Computed values

Measurements on BN (cubic, F-43m) find an electron affinity of -0.3 eV. With HSE, we obtain for a sheet of BN (P-6m2) (4 layers) (remark: doubtful) an E_vac − E_CBM of 0.98 eV. Calculations on the NaBaP (10-10) surface (P-62m, #189) (6.8 Å thick film) with GGA-PBEsol yield an E_vac − E_CBM of 2.09 eV.